First-principles data

A C dopant on an O site (C_O) in La3BO3N2 (Pnma) (direct coordinates 0.4 0.25 0.42, Wyckoff symbol 4c) was studied in DD-RSH-CAM, where its charge-state transition level (-/2-) referenced to the VBM equals 2.42 eV and its charge-state transition level (-/2-) under the CBM equals 0.27 eV.
Within r2SCAN with HSE06 band edges, a Ge dopant on a Sb site (Ge_Sb) in half-Heusler PtScSb (F-43m) is found to have an acceptor ionization energy (0/-) of 0.02 eV and a charge-state transition level (0/-) under the CBM of 0.92 eV.
Within hybrid DFT (HSE06), interstitial Zr in ZrSnS3 (Pnma) (remark: further charges may be stable) is found to have a charge-state transition level (4+/3+) referenced to the VBM of 0.69 eV, a charge-state transition level (4+/3+) under the CBM of 0.84 eV, a charge-state transition level (3+/2+) referenced to the VBM of 0.95 eV, a charge-state transition level (3+/2+) under the CBM of 0.58 eV, a charge-state transition level (2+/+) referenced to the VBM of 1.39 eV and a charge-state transition level (2+/+) under the CBM of 0.13 eV.
Within DFT (r2SCAN), a S–Ni defect pair (S_Si–Ni_i) in diamond cubic silicon (remark: S_Si–Ni_i(-1) has rearranged away from the named sites; S_Si–Ni_i(-2) has rearranged away from the named sites; at or just beyond a band edge in HSE06) is found to have a charge-state transition level (-/2-) referenced to the VBM of 0.96 eV.
Within r2SCAN+rVV10 with HSE06 band edges, F on S's site in MoS2 (P63/mmc) (remark: The perfect crystal gains by a distortion that a defect or a carrier set off in another calculation, so it is probably unstable at 0 K, and these numbers are for the undistorted form) is found to have a charge-state transition level (+/0) referenced to the VBM of 0.76 eV, a donor ionization energy (+/0) of 0.99 eV, an acceptor ionization energy (0/-) of 1.74 eV and a charge-state transition level (0/-) under the CBM of 0.00 eV.
Within r2SCAN with HSE06 band edges, a N dopant on an O site (N_O) in SrZr4As6O24 (R-3) (Wyck. 18f, x/a = 0.01, y/b = 0.18, z/c = 0.09) is found to have a charge-state transition level (+/0) referenced to the VBM of 1.57 eV, a donor ionization energy (+/0) of 4.83 eV, an acceptor ionization energy (0/-) of 2.80 eV and a charge-state transition level (0/-) under the CBM of 3.60 eV.
A Fe–Li defect pair (Fe_Ga–Li_Ga) in beta-gallium oxide (C2/m) was studied in DFT (r2SCAN), where its charge-state transition level (2+/+) referenced to the VBM equals -0.07 eV, its charge-state transition level (+/0) referenced to the VBM equals 0.29 eV, its acceptor ionization energy (0/-) equals 0.99 eV and its charge-state transition level (-/2-) referenced to the VBM equals 1.58 eV.
A H interstitial (H_i) in NdTlS2 (R-3m) was studied in DD-RSH-CAM (remark: 4f levels left out), where its charge-state transition level (+/-) referenced to the VBM equals 1.13 eV and its charge-state transition level (+/-) under the CBM equals 1.25 eV.